- ordered Ba1.5Ca0.5Ti2O5 in #139: MACE-MPA-0 (machine-learned potential) incompressibility 117 GPa
- MgGa2Se2S2 in #5: MACE-MPA-0+D3(BJ) (machine-learned potential) incompressibility 45 GPa
- HfZrFe4 in P-3m1, on the lattice of HfTiFe4: r2SCAN incompressibility 184 GPa
- Co2AgCu3 in #123: PBEsol (remark: doubtful: the cell is unstable against strain in DFT) incompressibility 172 GPa
- SrCoCuZn in #160, on the lattice of SrPdCuZn: PBEsol incompressibility 42 GPa
- Au6Cu5 in #71: EAM (force field) incompressibility 131 GPa
- MnRu2Zn in #225: MACE-MPA-0 (machine-learned potential) (remark: not the ground state) incompressibility 211 GPa
- Co3Ni7 in #12: EAM (force field) incompressibility 180 GPa
- VSeTe in P3m1: rVV10 (remark: doubtful: the cell is unstable against strain in DFT) incompressibility 35 GPa
- In2SnC in #194: PET-OMAD-S (machine-learned potential) incompressibility 69 GPa
- VZn5Ag2 in #139: PBEsol incompressibility 118 GPa
- LaOsSbO6 in #149: PBEsol incompressibility 138 GPa